Computed values

We ran HISS on an O vacancy with 2 N in place of 2 O beside it near the interface of monoclinic HfO2(001) on amorphous SiO2 (m-HfO2 side of interface 1, defect-interface separation 0.7 Å) (remark: one site in one model; the same calculation in HSE06 missed its lab check) and found that its transition level above valence band of monoclinic HfO2 (0/-1) is 5.37 eV.